Calculated properties

With DFT-HSE06, we obtain for model 2 of the a-SiO$_{2}$/a-InGaZnO$_{4}$ interface with a nearby O vacancy and added F (6.6 Å into the amorphous InGaZnO4 from interface 1) (remark: one site in one model; shallow levels aren't counted) a stable charge q between the valence and conduction band edges of a-InGaZnO$_{4}$ of 1 e.